{"compound": "Mg7Zn2Fe21O39N", "space_group": "P1", "method": "r2SCAN", "compression modulus [GPa]": 176}
{"compound": "T2-MgAl2C2", "space_group": "P-3m1", "method": "r2SCAN", "shear elastic modulus [GPa]": 101, "elastic modulus (E) [GPa]": 245}
{"compound": "Hg5Ga2S8", "space_group": "I-4m2", "method": "G0W0 with spin-orbit coupling", "calculated band gap E_g [eV]": 1.6}
{"compound": "ZnWN2", "space_group": "R3m", "method": "r2SCAN", "shear elastic modulus [GPa]": 125, "elastic modulus (E) [GPa]": 326}